1. CoCu3 (space group Pm-3m), (111) surface, 8.2 Å film: GGA-PBE net moment 0.34 μB per atom
2. trigonal Cd$_2$BaSb$_2$ (10$\bar{1}$1) (space group P$\bar{3}$m1), 11.2 Å thin film: GGA-PBEsol (remark: doubtful: it includes the strain energy of another functional's geometry) surface energy 0.38 J/m²